Computed values

Task: estimate the RPBE on rescaled r2SCAN geometries result for a substrate-free layer, 1.85 nm thick, parallel to the (100) plane of Ag (#225) (9 monolayers) (remark: not checked against measurements).
Answer: excess energy over the bulk crystal (0 K) 0.075 eV/atom and excess energy per nominal surface area (0 K) 0.61 J/m²

Task: estimate the PBEsol on rescaled r2SCAN geometries result for a substrate-free layer, 0.44 nm thick, parallel to the (11-20) plane of TaN (#187) (3 monolayers) (remark: not checked against measurements).
Answer: excess energy over the bulk crystal (0 K) 1.056 eV/atom and excess energy per nominal surface area (0 K) 3.49 J/m²

Task: estimate the PBEsol on rescaled r2SCAN geometries result for an unsupported nanowire of diameter 0.55 nm with its axis along [100], made of Mo3Si (#223) (modeled as a periodic Mo6Si2 cell of 8 atoms) (remark: not checked against measurements).
Answer: excess energy over the bulk crystal (0 K) 2.013 eV/atom and excess energy per nominal surface area (0 K) 3.08 J/m²

Task: estimate the RPBE on rescaled r2SCAN geometries result for an unsupported nanowire of diameter 1.68 nm with its axis along [100], made of Ir (#225) (60 atoms per unit cell) (remark: not checked against measurements).
Answer: excess energy over the bulk crystal (0 K) 0.607 eV/atom and excess energy per nominal surface area (0 K) 2.81 J/m²

Q: What does DFT (r2SCAN) give for a substrate-free layer, 0.83 nm thick, parallel to the (100) plane of IrSi (#62) (slab of 9 atomic layers cleaved to leave Si 1.00 Å above the underlying Ir plane on each face) (remark: not checked against measurements)?
A: The excess energy over the bulk crystal (0 K) is 0.586 eV/atom and the excess energy per nominal surface area (0 K) is 2.76 J/m².

Task: estimate the DFT (r2SCAN) result for a substrate-free layer, 2.83 nm thick, parallel to the (110) plane of CuAl2 (#140) (slab of 27 atomic layers cleaved to leave Al 0.77 Å above the underlying Cu plane on each face) (remark: not checked against measurements).
Answer: excess energy over the bulk crystal (0 K, surplus atoms referred to Cu metal) 0.066 eV/atom and excess energy per nominal surface area (0 K, surplus atoms referred to Cu metal) 1.04 J/m²

Task: estimate the PBEsol on rescaled r2SCAN geometries result for a free-standing 0.8 nm diameter [2-1-10] nanowire of Ru (P63/mmc) (10 atoms per repeat) (remark: not checked against measurements).
Answer: excess energy over the bulk crystal (0 K) 1.498 eV/atom and excess energy per nominal surface area (0 K) 3.58 J/m²

Q: What does DFT (r2SCAN) give for a free-standing 0.99 nm diameter [111] nanowire of Au (Fm-3m) (31 atoms per repeat) (remark: not checked against measurements)?
A: The excess energy over the bulk crystal (0 K) is 0.508 eV/atom and the excess energy per nominal surface area (0 K) is 1.14 J/m².

Task: estimate the DFT (PBEsol) result for a free-standing 3.05 nm thick (110) film of Pt (Fm-3m) (22 atomic layers) (remark: not checked against measurements).
Answer: excess energy over the bulk crystal (0 K) 0.141 eV/atom and excess energy per nominal surface area (0 K) 2.29 J/m²

Q: What does RPBE on rescaled r2SCAN geometries give for a free-standing 1.33 nm thick (100) film of Rh (Fm-3m) (7 atomic layers) (remark: not checked against measurements)?
A: The excess energy over the bulk crystal (0 K) is 0.278 eV/atom and the excess energy per nominal surface area (0 K) is 2.10 J/m².

Q: What does PBEsol on rescaled r2SCAN geometries give for an unsupported nanowire of diameter 0.78 nm with its axis along [100], made of CoSi (#198) (modeled as a periodic Co10Si10 cell of 20 atoms) (remark: not checked against measurements)?
A: The excess energy over the bulk crystal (0 K) is 0.873 eV/atom and the excess energy per nominal surface area (0 K) is 2.59 J/m².

Q: What does RPBE on rescaled r2SCAN geometries give for an unsupported nanowire of diameter 1.56 nm with its axis along [111], made of IrAl (#221) (modeled as a periodic Al37Ir37 cell of 74 atoms) (remark: not checked against measurements)?
A: The excess energy over the bulk crystal (0 K) is 0.437 eV/atom and the excess energy per nominal surface area (0 K) is 1.99 J/m².

Q: What does r2SCAN on rescaled PBEsol geometries give for a free-standing 0.45 nm diameter [0001] nanowire of Co (P63/mmc) (6 atoms per repeat) (remark: not checked against measurements)?
A: The excess energy over the bulk crystal (0 K) is 1.578 eV/atom and the excess energy per nominal surface area (0 K) is 2.68 J/m².

Task: estimate the RPBE on rescaled r2SCAN geometries result for a free-standing 1.16 nm diameter [100] nanowire of RhAl (Pm-3m) (24 atoms per repeat, as Al12Rh12) (remark: not checked against measurements).
Answer: excess energy over the bulk crystal (0 K) 0.565 eV/atom and excess energy per nominal surface area (0 K) 1.94 J/m²

Q: What does DFT (r2SCAN) give for a free-standing 0.94 nm thick (110) film of Nb (Im-3m) (4 atomic layers) (remark: not checked against measurements)?
A: The excess energy over the bulk crystal (0 K) is 0.532 eV/atom and the excess energy per nominal surface area (0 K) is 2.19 J/m².

Task: estimate the RPBE on rescaled r2SCAN geometries result for an unsupported nanowire of diameter 0.78 nm with its axis along [100], made of TaP (#109) (modeled as a periodic Ta5P5 cell of 10 atoms) (remark: not checked against measurements).
Answer: excess energy over the bulk crystal (0 K) 0.942 eV/atom and excess energy per nominal surface area (0 K) 1.83 J/m²

Q: What does DFT (r2SCAN) give for a free-standing 1.18 nm thick (111) film of Mo (Im-3m) (13 atomic layers) (remark: not checked against measurements)?
A: The excess energy over the bulk crystal (0 K) is 0.534 eV/atom and the excess energy per nominal surface area (0 K) is 3.23 J/m².

Task: estimate the PBEsol on rescaled r2SCAN geometries result for an unsupported nanowire of diameter 0.43 nm with its axis along [100], made of RhSi (#62) (modeled as a periodic Rh3Si3 cell of 6 atoms) (remark: not checked against measurements; partly reconstructed from the ideal cut).
Answer: excess energy over the bulk crystal (0 K) 1.740 eV/atom and excess energy per nominal surface area (0 K) 2.23 J/m²

Task: estimate the DFT (r2SCAN) result for a free-standing 1.7 nm thick (001) film of TiSi2 (Fddd) (with a the shortest axis and c the longest, 8 atomic layers) (remark: not checked against measurements).
Answer: excess energy over the bulk crystal (0 K) 0.205 eV/atom and excess energy per nominal surface area (0 K) 2.01 J/m²

Q: What does PBEsol on rescaled r2SCAN geometries give for a free-standing 0.8 nm diameter [110] nanowire of RuAl (Pm-3m) (16 atoms per repeat, as Al8Ru8) (remark: not checked against measurements)?
A: The excess energy over the bulk crystal (0 K) is 1.234 eV/atom and the excess energy per nominal surface area (0 K) is 3.00 J/m².

Task: estimate the RPBE on rescaled r2SCAN geometries result for a substrate-free layer, 1.67 nm thick, parallel to the (001) plane of NiSi (#62) (slab of 24 atomic layers cleaved to leave Si 0.59 Å above the underlying Ni plane on each face) (remark: not checked against measurements).
Answer: excess energy over the bulk crystal (0 K) 0.152 eV/atom and excess energy per nominal surface area (0 K) 1.66 J/m²

Q: What does DFT (r2SCAN) give for a substrate-free layer, 0.41 nm thick, parallel to the (11-20) plane of Os (#194) (3 monolayers) (remark: not checked against measurements; magnetic here, unlike the bulk, perhaps spuriously)?
A: The excess energy over the bulk crystal (0 K) is 1.668 eV/atom and the excess energy per nominal surface area (0 K) is 3.91 J/m².

Q: What does DFT (r2SCAN) give for an unsupported nanowire of diameter 0.45 nm with its axis along [111], made of Al (#225) (7 atoms per unit cell) (remark: not checked against measurements)?
A: The excess energy over the bulk crystal (0 K) is 1.133 eV/atom and the excess energy per nominal surface area (0 K) is 1.29 J/m².

Q: What does PBEsol on rescaled r2SCAN geometries give for an unsupported nanowire of diameter 0.42 nm with its axis along [111], made of PtAl (#198) (modeled as a periodic Al4Pt4 cell of 8 atoms) (remark: not checked against measurements; partly reconstructed from the ideal cut)?
A: The excess energy over the bulk crystal (0 K) is 1.894 eV/atom and the excess energy per nominal surface area (0 K) is 2.20 J/m².